monoclinic Ni₄CuAgIn₆ (P2/m, no. 10), +2.4% [100] uniaxial strain by DFT-PBEsol => density of states within about 0.4 eV of the Fermi level 0.454 states/eV per atom, energy relative to the unstrained cell 4.040 meV/atom, uniaxial stress, positive in tension 2.754 GPa
cubic YCu₇O₁₂ (Im3̄, no. 204) by DFT-r2SCAN => density of states within about 0.4 eV of the Fermi level 0.372 states/eV per atom
hexagonal ordered Sn₁.₅Ge₀.₅N (P6₃/mmc, no. 194) by DFT-r2SCAN => density of states within about 0.4 eV of the Fermi level 0.331 states/eV per atom
monoclinic ordered Hf₀.₂₅Ti₀.₇₅Se₂ (C2/m, no. 12), pressure: 1 GPa by DFT-PBEsol => density of states within about 0.4 eV of the Fermi level 0.303 states/eV per atom
tetragonal RhAuCd₂In₂ (P4/mmm, no. 123) by DFT-r2SCAN => density of states within about 0.4 eV of the Fermi level 0.443 states/eV per atom
trigonal Ta₂NbGe₃C₆ (P3m1, no. 156) by DFT-r2SCAN => density of states within about 0.4 eV of the Fermi level 0.300 states/eV per atom, shear modulus (Hill average) 84.90 GPa, Young's modulus (Hill average) 221.9 GPa, elastic constant C11 359.2 GPa, elastic constant C12 105.5 GPa, elastic constant C13 105.4 GPa
triclinic SrCaIrAuIn₄ (P1, no. 1), +2% biaxial strain in (001), no Poisson relaxation by DFT-r2SCAN => density of states within about 0.4 eV of the Fermi level 0.447 states/eV per atom, energy relative to the unstrained cell 8.079 meV/atom, mean in-plane stress, positive in tension 2.567 GPa
Ni3GeS4 (Pc) by DFT (LDA) => density of states within about 0.4 eV of the Fermi level 0.646 states/eV per atom
Ti3CrSe8 (P-3m1) by r²SCAN+rVV10 => density of states within about 0.4 eV of the Fermi level 0.278 states/eV per atom, spin polarisation near the Fermi level 33.54 %, largest spin moment on one atom 2.903 μB
TiW2CrN4 (P3m1), P3m1 order with 9% unlike pairs by revTPSS => density of states within about 0.4 eV of the Fermi level 0.545 states/eV per atom
triclinic C₁₂H₁₂Cl₄AgN₂ (P1̄, no. 2) by r²SCAN+D3(BJ) (remark: doubtful: a missing or small moment may come from starting with too little spin, or none) => density of states within about 0.4 eV of the Fermi level 0.082 states/eV per atom
triclinic La₄Pd₃Rh (P1̄, no. 2), -1% equibiaxial strain in (001) by DFT-r2SCAN => density of states within about 0.4 eV of the Fermi level 0.686 states/eV per atom, energy relative to the unstrained cell 1.197 meV/atom, mean in-plane stress, positive in tension -0.835 GPa
orthorhombic HfTi₂VO₈ (C222, no. 21), +1.6% biaxial strain in (100), no Poisson relaxation by DFT (LDA) => density of states within about 0.4 eV of the Fermi level 0.331 states/eV per atom, spin polarisation near the Fermi level 86.73 %, largest spin moment on one atom 0.880 μB
orthorhombic Pd₂Ni (Pnma, no. 62), FM ordering by DFT-PBEsol => density of states within about 0.4 eV of the Fermi level 1.519 states/eV per atom, spin polarisation near the Fermi level -45.89 %, largest spin moment on one atom 0.805 μB
monoclinic C₂₆H₁₂Br₄GaS₁₄ (P2₁/m, no. 11), -0.8% equibiaxial strain in (001) by DFT-r2SCAN => density of states within about 0.4 eV of the Fermi level 0.052 states/eV per atom
orthorhombic TaCo (Pmma, no. 51), constrained to the TaIr lattice by DFT-PBEsol => density of states within about 0.4 eV of the Fermi level 1.153 states/eV per atom